Compound & Space group & System & Functional & Remark & Result \\
\hline
tetragonal Cu₂Sb₂Sr(100) & P4/nmm & terminated by Cu2Sb2Sr over Cu2Sb2Sr & DFT-r2SCAN & - & outward relaxation of surface Sr atoms relative to the slab center -0.12 Å \\
NH4Sn(SO4)F & P21/c & (001) surface, ending in HO (out of HO2) over O, NS (out of NHS), H (out of NHS), O, 2 H, F, O (out of HO2), Sn, Sn, HO2, F, O, 2 H, O, NHS, NHS, O, 2 H, O, F, HO2 and Sn & r2SCAN+rVV10 & - & outward relaxation of surface H atoms relative to the slab center 0.04 Å; outward relaxation of surface O atoms relative to the slab center -0.21 Å \\
δ-GeS2 & I41/acd & interstitial S & r2SCAN+rVV10 with HSE06 band edges & further charges may be stable & number of singly occupied orbitals in the +2 charge state 0.00; number of singly occupied orbitals in the +1 charge state 1; number of singly occupied orbitals in the 0 charge state 0.00; number of singly occupied orbitals in the -2 charge state 0.00 \\
E-phase Al₁₈Cr₂Mg₃(111) & - & terminated by Mg over 3 Al and, on the other side, terminated by 3 Al over 3 Al and 6 Al & DFT-r2SCAN & - & γ_avg 1.02 J/m^2; azimuthally averaged mean surface stress (tensile > 0) 2.2 N/m \\
trigonal BaO₆PdTe & P312 & Te-on-Pd antisite defect (TePd) & DD-RSH-CAM & further charges may be stable & charge-state transition level (2+/0) referenced to the VBM 3.51 eV; charge-state transition level (2+/0) under the CBM 1.41 eV \\
orthorhombic CdCu₂S₄Si(110) & Pmn2₁ & terminated by CdS over CuS, from the bulk band edges & DFT-HSE06 & - & ionisation energy 5.6 eV \\
monoclinic ordered Cs₀.₄Li₀.₆I(001) & C2/m & terminated by half a layer of Li over I & r2SCAN+rVV10 & - & surface energy 0.2 J/m^2 \\
monoclinic HfO₂ & - & vacancy-H pair (V(O)–Hᵢ) & DFT-HSE06 & the atom fills the vacancy & total magnetic moment in charge state +1 0 Bohr magnetons \\